First-principles data

| Formula | Functional | Remark | Separation work [J/m2] |
|---|---|---|---|
| cubic ZrIr3(110) on pyrochlore La2Zr2O7(110) | r2SCAN+rVV10 | this method failed a lab check: work of separation | 1.50 |